DFT results

Ba$_3$SrO$_8$ [Imm2]; DFT-r2SCAN; conduction-band effective mass 0.95 m_0
PtSn [P6$_3$/mmc], at the lattice parameters of TiSn; DFT-HSE06; calculated band gap E$_g$ 0.00 eV [observed: unstrained PtSn (B8_1, P63/mmc): band gap = 0 eV (a metal, no gap)]
MgB$_2$SiN$_4$ [I$\bar{4}$2m]; MACE-MPA-0 (machine-learned potential); modulus of rigidity (Hill average) 132.9 GPa; Young's modulus E in the Hill approximation 333.4 GPa; elastic stiffness constant C$_{11}$ 336.9 GPa; elastic stiffness constant C$_{12}$ 169.4 GPa; elastic stiffness constant C$_{13}$ 165.0 GPa; elastic stiffness constant C$_{33}$ 367.9 GPa
Rb$_2$Cu$_2$HfS$_4$ [C222]; DFT-PBEsol; atomic volume 23.3 Å³ per atom